Simulation summary

formula; case; method; remark; thickness below which it is more stable than the wurtzite (P63mc) phase (at that phase's density) [nm]
a free film of body-centred tetragonal (P42/mnm) GaN; bare, from bulk and surface energies alone; r2SCAN+rVV10; "this method missed its lab check; rough under about 2 nm"; 1.4